First-principles data

According to r²SCAN+rVV10, a free-standing (010) slab of antipolar orthorhombic (Pbca) Hf₀.₅Zr₀.₅O₂ with 6 cation layers ((hkl) in the 10.0 × 5.2 × 5.1 Å cell setting, Hf/Zr ordered in alternate planes, in-plane εxx = εyy = -3%, no adsorbates) (remark: not checked against measurements; the k-mesh can miss a band edge) has an ionisation energy (mean of both faces) of 7.73 eV, a mean electron affinity of the two faces of 3.79 eV and a theoretical VBM–CBM gap (counting any surface states) of 3.9 eV. According to one-shot HSE06 on r²SCAN+rVV10 orbitals and geometries, a free-standing (010) film of 6 cation layers cut from polar orthorhombic (Pca21) HfO2 (polar axis c, with 1 H2O taken up on each face per 26 Å² cell) (remark: this method missed its lab check; sensitive to the arrangement of H; the k-mesh can miss a band edge) has an ionisation potential from the bulk valence band maximum averaged over the two faces of 7.72 eV. According to one-shot HSE06 on r²SCAN+rVV10 orbitals and geometries, an unsupported 6-cation-layer (110) slab cleaved from ferroelectric o-ZrO₂ (Pca21) (polar axis ∥ c, adsorbate-free) (remark: this method missed its lab check; the k-mesh can miss a band edge) has an ionisation potential from the bulk valence band maximum averaged over the two faces of 6.86 eV.